Within rev-vdW-DF2, an ordered monolayer of the phosphonic acid C6H7O3P (R-PO(OH)2 → RPO3H* + ½ H2, R = phenyl) on pristine (100) face of TiC (remark: not checked against measurements; a small difference, which magnifies errors) is found to have an incremental reaction energy per added molecule (3.06 → 3.57 nm⁻², negative if exothermic) of -2.9 eV and an incremental reaction energy per added molecule (3.57 → 4.29 nm⁻², negative if exothermic) of -1.7 eV.
Within harmonic transition-state theory on rev-vdW-DF2, the reaction SiI3N(CH3)2* → SiI2N(CH3)2* + I* on Si-terminated HfSi(210) (axes b < c < a) (remark: this method missed its lab check on barriers; an adsorbate has partly split; it probably has a faster way to split; further bonds break past the saddle) is found to have a log10 of the forward rate constant in s⁻¹ at 200 °C of 11.3, a log10 of the forward rate constant in s⁻¹ at 300 °C of 11.6 and a log10 of the forward rate constant in s⁻¹ at 400 °C of 11.8.
Within optB88-vdW//rev-vdW-DF2, Al(CH₃)₂Cl adsorbed on the mixed aluminum/cobalt-terminated (110) face of CoAl already covered with 3.3 CH₂CHCH₂ species per square nanometer (0.91 nm² of surface per periodic cell) (remark: the same calculation in rev-vdW-DF2 missed its lab check on clean surfaces; an adsorbed state may be short-lived; it may split as it lands) is found to have a ΔΔE_ads vs. clean surface (positive = weaker binding) of 0.08 eV.
The Ca–vacancy complex (Ca_La–V_O) in rhombohedral LAO (space group R-3c) (most stable configuration of each charge state) was studied in r2SCAN (remark: rough, as the host's stress is far from linear; the supercell may bias an open shell's anisotropy; not checked against measurements), where its lowest eigenvalue of the elastic dipole tensor in charge state 0 (positive for lattice expansion) equals -5.7 eV, its intermediate eigenvalue of the elastic dipole tensor in charge state 0 (positive for lattice expansion) equals -3.6 eV and its largest principal value of the elastic dipole tensor in charge state 0 (positive for lattice expansion) equals -3.1 eV.
the reaction Al(C2H5)(dmap)* → Al(C2H5)* + dmap* on Al/Cu-terminated η2-CuAl(001) (axes b < c < a) (dmap: 1-dimethylamino-2-propoxide) was studied in rev-vdW-DF2 (remark: this method puts whole depositions too far uphill), where its reaction energy with each species adsorbed separately equals 0.33 eV.
Within HISS, antisite B on the N sublattice (B_N) in c-boron nitride (overall spin moment 0 μB when the defect charge is +4, 1 μB when it is +3) (remark: one charge is never the lowest (negative U); an unsure charge correction; this method missed its lab check) is found to have a (+3/+4) level relative to the valence band maximum of 1.18 eV and a (+3/+4) level's depth below the conduction band minimum of 5.47 eV.
Within HSE06 ΔSCF on r²SCAN+rVV10 geometries, an O atom (bonded to P of the surface; accepting an H bond from O) of reacted H2O2 (split into O (on P) and H2O (on In)) on bare, unpassivated (110) InP (areal coverage of 0.68 per square nanometer) (remark: its lab check passed, but had no case like this; other products may be lower) is found to have a binding energy E_b of the oxygen 1s level with respect to the vacuum level of the surface without adsorbates (calibrated to one measured line) of 534.52 eV.
Within r²SCAN with a full core hole, an O atom (of a hydroxyl; neighbours Ga at 1.89 Å (which has 4 O), Ga at 1.89 Å (4 O); H at 0.973 Å; 0.97 Å from the defect) at interstitial H (charge +1; as a hydroxyl; nearest metals Ga at 2.4 Å, Ga at 2.4 Å, Ga at 2.8 Å, Ga at 3.0 Å and Ga at 3.1 Å) in amorphous ternary oxide containing gallium and zinc in a mole ratio of 5 to 1 (spectral broadening 1 eV, measured ZnO peak used as the energy calibration standard) (remark: not checked against measurements; a learned potential made the glass) is found to have a σ_abs at the only O K-edge peak of 1.98 Mb.